Computed values

formula; symmetry; system; functional; result; experimental value
PdNi; R3̄m, rhombohedral; -; MEAM (force field); volume 13.2 Å³/atom; -
TiMoN2; P3m1; neutral Mo vacancy (site 1 of 2), 32-atom cell, from the pure elements; DFT-PBE; defect formation energy 1.92 eV; -
ordered MgS₀.₈Te₀.₂ (112̄0) surface; R3̄m, rhombohedral; 7.5 Å thick layer; DFT-PBEsol; computed band gap 1.08 eV; -
ferroelectric orthorhombic ZrO₂; -; neutral missing O atom (3-fold site), calculated in a cell of 24 atoms; PBE0; "computed widest gap near the Fermi level 3.409 eV; computed gap between filled and empty levels 2.414 eV"; undoped ZrO2 (phase not stated): band gap = 5.6 eV